First-principles data

crystal & symmetry & functional & frequency of the lowest Γ-point optical mode (negative values denote imaginary frequencies) [cm-1] \\
\hline
intermetallic Fe₄Co₃Pt & Im3̄m & GGA-PBEsol & -44.12 \\